{"formula": "LuTiAl2O6", "sg": "P4/mmm, tetragonal", "xc": "DFT (PBEsol)", "formation energy [eV per atom]": -2.78}
{"formula": "Ca3Ag3AsP2", "sg": "P3, trigonal", "xc": "DFT-LDA", "remark": "doubtful: it includes the strain energy of another functional's geometry", "formation energy [eV per atom]": -0.84}
{"formula": "LaLuAl2O6", "sg": "Pmma, orthorhombic", "case": "ordered Pmma structure with 33% unlike-atom pairs", "xc": "MACE-MPA-0 (machine-learned potential)", "formation energy [eV per atom]": -3.44}
{"formula": "HgZn3Se4", "sg": "P3m1, trigonal", "xc": "DFT (PBEsol)", "formation energy [eV per atom]": -0.52}
{"formula": "CdIn2GeO4", "sg": "P-3m1, trigonal", "xc": "r2SCAN+rVV10", "formation energy [eV per atom]": -1.05}
{"formula": "Pt5InSi", "sg": "P4/mmm, tetragonal", "xc": "DFT-LDA", "formation energy [eV per atom]": -0.55}
{"formula": "Tl2Ge2Br3I3", "sg": "Cm, monoclinic", "xc": "DFT (PBEsol)", "formation energy [eV per atom]": -0.67}
{"formula": "cadmium indium selenide", "sg": "I-4m2, tetragonal", "xc": "PBE+D3(BJ)", "formation energy [eV per atom]": -0.37}
{"formula": "YLaAl2O6", "sg": "P21/c, monoclinic", "xc": "LAK", "remark": "doubtful: it includes the strain energy of another functional's geometry", "formation energy [eV per atom]": -3.44}
{"formula": "AgSb3", "sg": "Pm-3m, cubic", "xc": "MACE-MPA-0 (machine-learned potential)", "formation energy [eV per atom]": 0.25}
{"formula": "Sr3Ti2SnO9", "sg": "P4/mmm, tetragonal", "xc": "DFT (PBEsol)", "formation energy [eV per atom]": -2.93}
{"formula": "potassium triiodide", "sg": "I4/mmm, tetragonal", "experiment": "KI3 (phase not stated): formation enthalpy -320.7 kJ/mol, or -0.831 eV/atom (298 K)", "xc": "vdW-DF", "formation energy [eV per atom]": -1.11}
{"formula": "BaCdSn2O6", "sg": "R3, rhombohedral", "xc": "WC", "remark": "doubtful: it includes the strain energy of another functional's geometry", "formation energy [eV per atom]": -1.83}
{"formula": "Sn3S2Se", "sg": "I4/mmm", "xc": "SevenNet-0 (machine-learned potential)", "formation energy [eV per atom]": -0.41}
{"formula": "indium(III) bromide", "case": "two-dimensional crystal", "xc": "DFT (PBE)", "formation energy [eV per atom]": -0.95}
{"formula": "Cr2Nb2C3", "sg": "I4/mmm", "xc": "DFT (PBE)", "remark": "doubtful: it includes the strain energy of another functional's geometry", "formation energy [eV per atom]": -0.11}
{"formula": "In5BN6", "sg": "P31m, trigonal", "xc": "r2SCAN+D3(BJ)-ATM", "formation energy [eV per atom]": -0.16}
{"formula": "silicon carbide", "sg": "C2/m, monoclinic", "experiment": "SiC (β, cubic, F-43m): formation enthalpy -65.3 kJ/mol (298 K)", "xc": "PET-OMat-S (machine-learned potential)", "formation energy [eV per atom]": 0.46}
{"formula": "Nb6AlAs", "sg": "Pm-3, cubic", "xc": "DFT-LDA", "formation energy [eV per atom]": -0.30}
{"formula": "Li2HN", "sg": "R3m", "experiment": "Li2HN (cubic): formation enthalpy -221 kJ/mol (298 K)", "xc": "PBE+D3(BJ)", "formation energy [eV per atom]": -0.52}
{"formula": "SnGe", "sg": "Pmma, orthorhombic", "xc": "DFT (PBEsol)", "formation energy [eV per atom]": 0.06}
{"formula": "WMoS4", "sg": "P-6m2, hexagonal", "xc": "DFT (PBEsol)", "remark": "doubtful: it includes the strain energy of another functional's geometry", "formation energy [eV per atom]": -0.96}
{"formula": "willemite-II silicon nitride", "sg": "I-43d, cubic", "experiment": "Si3N4 (phase not stated): formation enthalpy -787.8 kJ/mol (298.15 K)", "xc": "r2SCAN meta-GGA", "remark": "doubtful: it includes the strain energy of another functional's geometry", "formation energy [eV per atom]": -1.22}
{"formula": "MgCd2O3", "sg": "Cmc21, orthorhombic", "xc": "PBE+D3(BJ)", "remark": "doubtful: it includes the strain energy of another functional's geometry", "formation energy [eV per atom]": -1.53}